SnCd2Cu2Ag2GeSe8 (C2, No. 5) by r2SCAN => enthalpy of mixing ΔH_mix from the I-4 end members AgCuCdGeSe4 and AgCuCdSnSe4 2.984 meV atom⁻¹